First-principles data

| Compound | Symmetry | System | Method | Lattice parameter a [Å] | c lattice constant [Å] | Calculated density [g/cm3] | ⟨dNN⟩ [Å] | Minimum distance from Si to its nearest neighbors [Å] | Maximum first-shell Si–neighbour separation r_max [Å] |
|---|---|---|---|---|---|---|---|---|---|
| CoNi₄Si₁₀ | No. 166 | at p = 9 GPa | PBEsol | 3.732 | 45.70 | 5.194 | 2.267 | 2.230 | 2.632 |